Crystal	Symmetry	Functional	Result
C26H37ClO6SSi	No. 1	r2SCAN+rVV10	mh at 8° to [100] 8.5 m_e; m* of holes at 8° from the normal to (001) 33 m_e
Sr3Tc2O7	I4/mmm	r²SCAN	hole effective mass in the ab plane 1.1 m_e
Fr2HgPdCl6	No. 139	r2SCAN+rVV10	hole effective mass in the ab plane 2.1 m_e; hole effective mass along [001] 0.59 m_e
Rb2BeGeBr6	R3	r2SCAN+rVV10	hole effective mass in the ab plane 2.4 m_e; hole effective mass along [001] 2.0 m_e
FeCr2SeS3	No. 44	r²SCAN	effective mass of holes in the b direction 3.1 m_e; mh* along a 4.5 m_e; hole effective mass along [001] 4.6 m_e
U2Np3O10	No. 2	r2SCAN+U	mh at 23° to [100] 8.0 m_e; m*h (15° off [1−11]) 11 m_e; m*h (18° off [1−1−1]) 14 m_e
Cs4Sb2O5	No. 8	r2SCAN+rVV10	mh at 11° to [100] 2.0 m_e; effective mass of holes in the b direction 3.8 m_e; m* of holes at 11° from the normal to (001) 4.4 m_e
Ge3As2Se6	R-3m	r2SCAN+rVV10	hole effective mass in the ab plane 0.21 m_e; hole effective mass along [001] 2.8 m_e
C4H8N4	No. 14	r2SCAN+rVV10	mh* normal to the bc plane 3.6 m_e; effective mass of holes in the b direction 6.5 m_e; hole effective mass along [001] 15 m_e
Ba2PuO2(PO4)2	C2/m	r²SCAN	effective mass of holes in the b direction 4.2 m_e; m*h (25° off [101]) 8.7 m_e
KPbCuCl6	No. 5	r2SCAN+rVV10	effective mass of holes in the b direction 8.8 m_e; m*h (18° off [101]) 20 m_e; m*h (21° off [10−1]) 47 m_e
PuTiO5	No. 12	r²SCAN	effective mass of holes in the b direction 2.0 m_e; hole effective mass mh* normal to the (001) plane 31 m_e
Ba3Y2F12	No. 127	r²SCAN	hole effective mass in the ab plane 13 m_e; hole effective mass along [001] 26 m_e
LiUCl5	No. 15	r2SCAN+U	m*h (2° off [101]) 2.3 m_e; effective mass of holes in the b direction 43 m_e
YInS3	No. 40	r2SCAN+rVV10	effective mass of holes in the b direction 0.63 m_e; mh* along a 1.7 m_e; hole effective mass along [001] 3.3 m_e
CsMn(SeO4)2	No. 12	r²SCAN	effective mass of holes in the b direction 3.3 m_e
NaLi2NpO4	No. 8	r²SCAN	effective mass of holes in the b direction 1.9 m_e; mh* (3° from c) 37 m_e
Li4PuO5	No. 87	r²SCAN	hole effective mass in the ab plane 26 m_e; hole effective mass along [001] 39 m_e
Na2Pb3ThS6	No. 12	r2SCAN+rVV10	m*h (15° off [101]) 0.36 m_e; m*h (16° off [10−1]) 0.67 m_e; effective mass of holes in the b direction 0.88 m_e
NaHgOsO4	No. 63	r2SCAN+rVV10	hole effective mass along [001] 13 m_e
Na2AmCl6	No. 136	r2SCAN+rVV10	hole effective mass in the ab plane 19 m_e; hole effective mass along [001] 2.3 m_e
Pb2CdO2ICl	No. 8	r2SCAN+rVV10	mh at 12° to [100] 0.73 m_e; m* of holes at 12° from the normal to (001) 2.0 m_e; effective mass of holes in the b direction 2.5 m_e
C5H7ClN2O3S	No. 14	r2SCAN+rVV10	effective mass of holes at 2° to the bc-plane normal 15 m_e; effective mass of holes in the b direction 36 m_e
BaZrH2Cl8	P-1	r2SCAN+rVV10	mh* (4° from b*) 2.0 m_e; mh at 3° to [100] 3.5 m_e; hole effective mass mh* normal to the (001) plane 33 m_e
Na2In2SnSe6	No. 12	r2SCAN+rVV10	effective mass of holes in the b direction 0.39 m_e; mh* along a 0.85 m_e; hole effective mass mh* normal to the (001) plane 5.3 m_e
SrMg5Sb4	No. 164	r2SCAN+rVV10	hole effective mass in the ab plane 0.91 m_e; hole effective mass along [001] 0.14 m_e
Sr6YCr(BO3)6	R-3	r2SCAN+U	hole effective mass in the ab plane 21 m_e; hole effective mass along [001] 20 m_e
Cs2Rb3AgCl6	No. 12	r2SCAN+rVV10	m*h (2° off [101]) 13 m_e
MnInAlS4	No. 82	r²SCAN	hole effective mass in the ab plane 2.8 m_e; hole effective mass along [001] 1.7 m_e
Cs6SnCl8	No. 148	r2SCAN+rVV10	hole effective mass in the ab plane 19 m_e
BaHgF4	No. 15	r²SCAN	effective mass of holes in the b direction 4.4 m_e; m*h (4° off [10−1]) 5.0 m_e; m* of holes at 24° from the normal to (001) 8.3 m_e
C9H6Cu3O9	No. 11	r2SCAN+rVV10	effective mass of holes in the b direction 2.5 m_e; effective mass of holes at 8° to the bc-plane normal 9.5 m_e; mh* (8° from c) 23 m_e